DFT results

r2SCAN+rVV10 gives zincblende AlAs (F-43m) an α_V/3 at 300 K (r2SCAN, full QHA) of 4.3 ppm/K, an absolute ratio of negative- to positive-Grüneisen mode contributions to thermal expansion at 300 K, calculated with r²SCAN of 23 % and an adiabatic temperature rise per unit pressure at 300 K from dispersion-corrected r2SCAN of 2.39 K/GPa. In experiments on it, the linear thermal expansion coefficient is 5.2 10⁻⁶/K (sphalerite, 300 to 1100 K, mean, from lattice parameter data). r2SCAN+rVV10 predicts that tetragonal AgIn3P2Se2 (P-4m2) has an α_V/3 at 300 K (r2SCAN, full QHA) of 2.4 ppm/K and an absolute ratio of negative- to positive-Grüneisen mode contributions to thermal expansion at 300 K, calculated with r²SCAN of 70 %. r2SCAN+rVV10 predicts that Sc4Sb3Te (Pm-3m) has an α_V/3 at 300 K (r2SCAN, full QHA) of 11.7 ppm/K and a percentage of the positive CTE contribution offset by negative-Grüneisen modes at 300 K (r2SCAN+vdW) of 2 %. r2SCAN+rVV10 gives cubic Th-Bi compound Th4Bi3 (I-43d) an α_V/3 at 300 K (r2SCAN, full QHA) of 8.4 ppm/K, a percentage of the positive CTE contribution offset by negative-Grüneisen modes at 300 K (r2SCAN+vdW) of 1 % and a (∂P/∂T)_V (high-T limit, vdW-corrected r2SCAN) of 1.78 MPa/K. r2SCAN+rVV10 gives Zn3BeS4 (R3m) an α_V/3 at 300 K (r2SCAN, full QHA) of 7.1 ppm/K, an absolute ratio of negative- to positive-Grüneisen mode contributions to thermal expansion at 300 K, calculated with r²SCAN of 11 % and an adiabatic temperature rise per unit pressure at 300 K from dispersion-corrected r2SCAN of 3.14 K/GPa. DFT-r2SCAN gives monoclinic HfZr2C2 (hafnium zirconium carbide) (C2/m) an α_V/3 at 300 K (r2SCAN, full QHA) of 5.3 ppm/K and an absolute ratio of negative- to positive-Grüneisen mode contributions to thermal expansion at 300 K, calculated with r²SCAN of 0.00 %. DFT-r2SCAN gives cubic Gd3YO6 (gadolinium yttrium oxide) (Ia-3) an α_V/3 at 300 K (r2SCAN, full QHA) of 6.8 ppm/K and an absolute ratio of negative- to positive-Grüneisen mode contributions to thermal expansion at 300 K, calculated with r²SCAN of 2 %. DFT-r2SCAN predicts that tetragonal CaCu2O4 (calcium copper oxide) (I4_1/a) has an α_V/3 at 300 K (r2SCAN, full QHA) of 9.1 ppm/K, an absolute ratio of negative- to positive-Grüneisen mode contributions to thermal expansion at 300 K, calculated with r²SCAN of 1 %, a minimum principal CTE α_min at 300 K (r2SCAN) of 3.7 ppm/K and a highest linear thermal expansivity over all directions at 300 K from r2SCAN of 11.4 ppm/K.